Calculated properties

Q: What does r2SCAN give for HfTi2Fe3Ir2RhGa3 in Cm?
A: The mean distance from Rh to its 14 nearest neighbours is 2.770 Å and the mean distance from Ir to its 14 nearest neighbours is 2.780 Å.

Task: estimate the r2SCAN result for RuCo2NiRh2Al6 in No. 25.
Answer: mean distance from Rh to its 14 nearest neighbours 2.704 Å

Task: estimate the r2SCAN result for Ru3RhAl8 in No. 71.
Answer: mean distance from Rh to its 14 nearest neighbours 2.794 Å